{"formula": "TaF5 adsorbed on hydroxylated α-quartz SiO2(0001) with 9.7 geminal OH groups per nm²", "case": "adsorbed without dissociation, 0.70/nm²", "xc": "RPBE-D3//r2SCAN+rVV10", "remark": "the same calculation in r2SCAN+rVV10 missed its lab check; counts from the monomer, though the vapour can be largely dimers", "adsorption energy (negative if bound) [eV]": -0.85}
{"formula": "AlMe3/Si(100)-(2×1):H with one H on each dimer atom", "case": "adsorbed without dissociation, 0.85/nm²", "xc": "rev-vdW-DF2//r2SCAN+rVV10", "remark": "not checked against measurements; counts from the monomer, though the vapour can be largely dimers", "adsorption energy (negative if bound) [eV]": -0.49}